Formula, Symmetry, Case, Theory, Remark, Substitution energy E_sub [eV]
TaFeCo₄, F4̄3m, "Sc(Ta) center, 1 in 4", DFT-PBEsol, -, -0.1
Zr₂Pt₉Sn, P4/mmm, "Cu(Pt) center (site 2 of 4), 1 in 18", DFT-PBEsol, -, 1.1
VRh₃, Pm3̄m, "Sn(V) center, 1 in 8", r2SCAN+SOC, -, 0.4
GeC, P3m1, "P substituting for C (site 4 of 5), 1 in 15", TPSS, doubtful: it includes the strain energy of another functional's geometry, 1.6
Ti₃B₄, C2/m, "S(B) center (9-fold site), 1 in 20", DFT (r2SCAN), -, 0.4
Ti₃TaMo₈, Immm, "Fe(Mo) center (next to 4 Mo, 1 Ta and 3 Ti), 1 in 24", DFT (r2SCAN), -, 0.7
BaPbHf2O6, Amm2, "Zr substituting for Hf, 1 in 6", DFT-PBEsol, -, 0.2
AlB2-type YB2, P6/mmm, "Pb substituting for Y, 1 in 8", PET-OMat-S (machine-learned potential), -, 3.8
Cu₅Si₂S₇, P1, "As(Si) center, 1 in 4", r2SCAN+SOC, doubtful: it includes the strain energy of another functional's geometry, 2.1
Sc₃Hf₂Sb₃, P6₃/mcm, "Bi(Sb) center, 1 in 12", mBEEF, doubtful: it includes the strain energy of another functional's geometry, 0.8
Ni₆Sn₇Bi, Pm, "Pb(Sn) center (site 5 of 7), 1 in 14", PET-OMAD-S (machine-learned potential), -, 0.7
CaBiS₂Br, C2/m, "Cl(S) center (4-fold site), 1 in 12", r2SCAN+D3(BJ)-ATM, doubtful: it includes the strain energy of another functional's geometry, 0.2